DFT results

With r²SCAN+rVV10, we obtain for HfCl4 adsorbed on the hydroxylated bixbyite Y2O3 (111) surface (3.1 bridging OH nm⁻²) (coverage 0.52 per nm², reacted: split into HfCl3 (on O and Y) and Cl (on Y), 1 Hf-Cl bond opened) (remark: not checked against measurements; other products may be lower) a reactive adsorption energy E_ads vs. gas-phase adsorbate (more negative = stronger binding) of -5.45 eV. Calculations on AlEt3 adsorbed on bare amorphous InGaZnO4 (coverage 0.86 per nm², reacted: split into AlC4H10 (on O) and C2H5 (on Ga), 1 Al-C bond opened) with rev-vdW-DF2//r²SCAN+rVV10 (remark: not checked against measurements; one small patch, and a learned potential made the glass; counts from the monomer, though the vapour can be largely dimers; other products may be lower) yield a reactive adsorption energy E_ads vs. gas-phase adsorbate (more negative = stronger binding) of -3.75 eV. With rev-vdW-DF2//r²SCAN+rVV10, we obtain for HBr adsorbed on bare Si0.5Ge0.5(100), with buckled dimers (p(2×2)) (coverage 0.82 per nm², reacted: split into Br (on Si) and H (on Ge), 1 Br-H bond opened) (remark: the same calculation in r2SCAN+rVV10 missed its lab check; one random arrangement of the alloy; other products may be lower) a reactive adsorption energy E_ads vs. gas-phase adsorbate (more negative = stronger binding) of -2.16 eV. Calculations on BCl3 on pristine TiN(111) with an outermost Ti layer (coverage 1.08 per nm², reacted: split into BCl (on Ti) and 2 × Cl (on Ti), 2 B-Cl bonds opened) with rev-vdW-DF2 (remark: the same calculation in r2SCAN+rVV10 missed its lab check; other products may be lower) yield a reactive adsorption energy E_ads vs. gas-phase adsorbate (more negative = stronger binding) of -6.32 eV. With rev-vdW-DF2, we obtain for TiCl4 on p(2×1)-O/W(110), 0.5 ML O in threefold hollows (coverage 0.88 per nm², reacted: split into TiCl3 (on O and W) and Cl (on W), 1 Ti-Cl bond opened) (remark: not checked against measurements; other products may be lower) a reactive adsorption energy E_ads vs. gas-phase adsorbate (more negative = stronger binding) of -2.21 eV. With HSE06-D3//r²SCAN+rVV10, we obtain for GaEt3 adsorbed on bare Ge(100), with buckled dimers (p(2×2)) (coverage 0.78 per nm², reacted: split into GaC4H10 (on Ge) and C2H5 (on Ge), 1 Ga-C bond opened) (remark: the same calculation in r2SCAN+rVV10 missed its lab check; other products may be lower) a reactive adsorption energy E_ads vs. gas-phase adsorbate (more negative = stronger binding) of -2.56 eV. Calculations on TiCl4* on bixbyite In2O3(111) fluorinated to 10.1 F per nm² (coverage 0.56 per nm², reacted: TiFCl4 (with F from the surface, on In and O)) with r²SCAN+rVV10 (remark: not checked against measurements; one of several forms of this termination; other products may be lower) yield a reactive adsorption energy E_ads vs. gas-phase adsorbate (more negative = stronger binding) of -1.98 eV. With rev-vdW-DF2//r²SCAN+rVV10, we obtain for CO2 adsorbed on amorphous SiO2 with 4.1 OH per nm² (coverage 0.69 per nm², reacted: its C on 1 O, 1 of its O on 1 Si, inserted into a surface bond, and in the surface 1 Si-O bond opened) (remark: the same calculation in r2SCAN+rVV10 missed its lab check; one small patch, and a learned potential made the glass; the surface is metastable, as it has a lower form; other products may be lower) a reactive adsorption energy E_ads vs. gas-phase adsorbate (more negative = stronger binding) of -0.33 eV. Calculations on SiMe3(OH) adsorbed on bare α-Al2O3(0001) (coverage 0.73 per nm², reacted: split into SiC2H7O (on Al and O) and CH3 (on Al), 1 Si-C bond opened) with r²SCAN+rVV10 (remark: not checked against measurements; other products may be lower) yield a reactive adsorption energy E_ads vs. gas-phase adsorbate (more negative = stronger binding) of -2.04 eV. Calculations on GeCl4 adsorbed on hydroxylated monoclinic HfO2(-111), with 2.3 terminal OH and 2.3 bridging OH per nm² (coverage 0.76 per nm², reacted: split into GeCl3 (on Hf and O) and Cl (on Hf), 1 Ge-Cl bond opened) with ωB97M-V//r²SCAN+rVV10 (remark: not checked against measurements; other products may be lower) yield a reactive adsorption energy E_ads vs. gas-phase adsorbate (more negative = stronger binding) of -1.94 eV. With rev-vdW-DF2//r²SCAN+rVV10, we obtain for SiH4 adsorption on GaN(0001) with F coverage of three quarters relative to the top Ga atoms (coverage 0.95 per nm², reacted: split into SiH3 (on F) and H (on Ga), 1 Si-H bond opened) (remark: not checked against measurements; the slab has an unscreened polarization field; other products may be lower) a reactive adsorption energy E_ads vs. gas-phase adsorbate (more negative = stronger binding) of -1.20 eV. With RPBE-D3//r²SCAN+rVV10, we obtain for Al(NMe2)3 adsorbed on Si(100)-(2×1), with one Cl on each dimer atom (coverage 0.85 per nm², reacted: AlC6H18N3Cl (with Cl from the surface, on Si)) (remark: not checked against measurements; counts from the monomer, though the vapour can be largely dimers; other products may be lower) a reactive adsorption energy E_ads vs. gas-phase adsorbate (more negative = stronger binding) of -0.47 eV. Calculations on HexSH adsorbed on bare Ru(0001) (coverage 0.99 per nm², reacted: split into C6H13S (on Ru) and H (on Ru), 1 S-H bond opened) with r²SCAN+rVV10 (remark: this method missed its lab check; other products may be lower) yield a reactive adsorption energy E_ads vs. gas-phase adsorbate (more negative = stronger binding) of -3.81 eV. Calculations on SiH3 adsorbed on the clean Rh(111) surface (coverage 1.01 per nm², reacted: split into SiH (on Rh) and 2 × H (on Rh), 2 Si-H bonds opened) with r²SCAN+rVV10 (remark: this method missed its lab check) yield a reactive adsorption energy E_ads vs. gas-phase adsorbate (more negative = stronger binding) of -4.91 eV. With vdW-DF2, we obtain for SiH3 adsorbed on Ir(111), with a quarter layer of O in fcc hollows (2×2) (coverage 0.98 per nm², reacted: split into Si (on Ir and O), OH (with O from the surface, unbound) and 2 × H (on Ir), 3 Si-H bonds opened) (remark: not checked against measurements; other products may be lower) a reactive adsorption energy E_ads vs. gas-phase adsorbate (more negative = stronger binding) of -4.36 eV. With HSE06-D3//r²SCAN+rVV10, we obtain for XeF2 on the wurtzite ZnO(10-10) facet, hydroxylated with 3.0 terminal and 3.0 bridging OH per nm² and carrying 3.0 H2O per nm² (coverage 0.75 per nm², reacted: split into Xe (unbound) and 2 × F (on Zn), 2 Xe-F bonds opened) (remark: not checked against measurements; other products may be lower) a reactive adsorption energy E_ads vs. gas-phase adsorbate (more negative = stronger binding) of -1.88 eV. Calculations on HCl adsorbed on bare GaAs(110) (coverage 0.74 per nm², reacted: split into Cl (on Ga) and H (on As), 1 Cl-H bond opened) with r²SCAN+rVV10 (remark: this method missed its lab check; other products may be lower) yield a reactive adsorption energy E_ads vs. gas-phase adsorbate (more negative = stronger binding) of -1.09 eV. With r²SCAN+rVV10, we obtain for WF6 adsorbed on bare NiSi(010), in the setting Pnma, whose b is the shortest axis (coverage 0.89 per nm², reacted: split into WF5 (on Si) and F (on Si), 1 W-F bond opened) (remark: not checked against measurements; the thin slab distorts; the surface is metastable, as it has a lower form; other products may be lower) a reactive adsorption energy E_ads vs. gas-phase adsorbate (more negative = stronger binding) of -2.31 eV. With vdW-DF2, we obtain for SiH3(NMe2) adsorbed on bare β-Mo2N(001) (coverage 0.69 per nm², reacted: split into SiC2H7N (on Mo) and 2 × H (on Mo), 2 Si-H bonds opened) (remark: the same calculation in r2SCAN+rVV10 missed its lab check; the surface is metastable, as it has a lower form; other products may be lower) a reactive adsorption energy E_ads vs. gas-phase adsorbate (more negative = stronger binding) of -1.86 eV. Calculations on O2 adsorbate on a clean TiSi2(001) substrate (C54 phase) (coverage 0.64 per nm², reacted: split into 2 × O (on Si and Ti), 1 O-O bond opened) with r²SCAN+rVV10 (remark: not checked against measurements; the thin slab distorts; the surface is metastable, as it has a lower form; other products may be lower) yield a reactive adsorption energy E_ads vs. gas-phase adsorbate (more negative = stronger binding) of -8.28 eV. With vdW-DF2, we obtain for F2 on an initially clean (110) surface of RuAl (coverage 1.00 per nm², reacted: split into 2 × F (on Al and Ru), 1 F-F bond opened) (remark: the same calculation in r2SCAN+rVV10 missed its lab check) a reactive adsorption energy E_ads vs. gas-phase adsorbate (more negative = stronger binding) of -7.50 eV. With vdW-DF2, we obtain for adsorption structure of H2O on unterminated cubic TaN(100), distorted (coverage 0.65 per nm², reacted: split into OH (on Ta) and H (on N), 1 O-H bond opened) (remark: the same calculation in r2SCAN+rVV10 missed its lab check; the thin slab distorts; the surface is metastable, as it has a lower form; other products may be lower) a reactive adsorption energy E_ads vs. gas-phase adsorbate (more negative = stronger binding) of -3.76 eV. Calculations on Sn(NMe2)4 adsorbed on bare InP(110) (coverage 0.68 per nm², reacted: split into SnC6H18N3 (on In) and C2H6N (on P), 1 Sn-N bond opened) with ωB97M-V//r²SCAN+rVV10 (remark: the same calculation in r2SCAN+rVV10 missed its lab check; other products may be lower) yield a reactive adsorption energy E_ads vs. gas-phase adsorbate (more negative = stronger binding) of -2.61 eV. Calculations on Mo(C6H6)2 adsorbed on bare RuO2(110) (coverage 0.85 per nm², reacted: split into MoC6H6 (on O and Ru) and C6H6 (unbound), 6 Mo-C bonds opened) with rev-vdW-DF2 (remark: the same calculation in r2SCAN+rVV10 missed its lab check; other products may be lower) yield a reactive adsorption energy E_ads vs. gas-phase adsorbate (more negative = stronger binding) of -3.90 eV. Calculations on BuNH2 adsorbed on hydroxylated anatase TiO2(001), with 4.7 terminal OH per nm² (coverage 0.78 per nm², reacted: C4H12N (with H from the surface, unbound)) with HSE06-D3//r²SCAN+rVV10 (remark: not checked against measurements; the real surface's reconstruction is left out; other products may be lower) yield a reactive adsorption energy E_ads vs. gas-phase adsorbate (more negative = stronger binding) of -1.44 eV. With r²SCAN+rVV10, we obtain for HI on an initially clean (110) surface of NiAl (coverage 1.08 per nm², reacted: split into I (on Al and Ni) and H (on Ni), 1 I-H bond opened) (remark: this method missed its lab check; other products may be lower) a reactive adsorption energy E_ads vs. gas-phase adsorbate (more negative = stronger binding) of -2.17 eV. With HSE06-D3//r²SCAN+rVV10, we obtain for HfCl4 adsorbed on fluorinated β-Ga2O3(010), with 2.9 terminal F and 8.7 bridging F per nm² (coverage 0.73 per nm², reacted: split into HfCl3 (on F and Ga) and Cl (on Ga), 1 Hf-Cl bond opened) (remark: not checked against measurements; the surface is metastable, as it has a lower form; other products may be lower) a reactive adsorption energy E_ads vs. gas-phase adsorbate (more negative = stronger binding) of -2.40 eV. With rev-vdW-DF2, we obtain for Sn(iPr)(NMe2)3 adsorbed on bare Cu(111) (coverage 0.67 per nm², reacted: split into SnC7H19N2 (on Cu) and C2H6N (on Cu), 1 Sn-N bond opened) (remark: the same calculation in r2SCAN+rVV10 missed its lab check; other products may be lower) a reactive adsorption energy E_ads vs. gas-phase adsorbate (more negative = stronger binding) of -2.31 eV. With rev-vdW-DF2//r²SCAN+rVV10, we obtain for CF2 adsorbed on hydroxylated m-ZrO2(-111), 4.5 bridging OH nm⁻² (coverage 0.75 per nm², reacted: split into CHOF (with OH from the surface, on Zr) and F (on Zr), 1 C-F bond opened) (remark: not checked against measurements; other products may be lower) a reactive adsorption energy E_ads vs. gas-phase adsorbate (more negative = stronger binding) of -1.81 eV. With r²SCAN+rVV10, we obtain for EtSH adsorbed on bare hexagonal La2O3(0001) (coverage 0.83 per nm², reacted: split into C2H5S (on La) and H (on O), 1 S-H bond opened) (remark: not checked against measurements; other products may be lower) a reactive adsorption energy E_ads vs. gas-phase adsorbate (more negative = stronger binding) of -1.29 eV. With r²SCAN+rVV10, we obtain for HfCp(NMe2)3 adsorbed on Mo(110), with half a layer of O in threefold hollows (2×1) (coverage 0.89 per nm², reacted: split into HfC9H17N2 (on Mo and O) and C2H6N (on Mo), 1 Hf-N bond opened) (remark: not checked against measurements; other products may be lower) a reactive adsorption energy E_ads vs. gas-phase adsorbate (more negative = stronger binding) of -3.40 eV.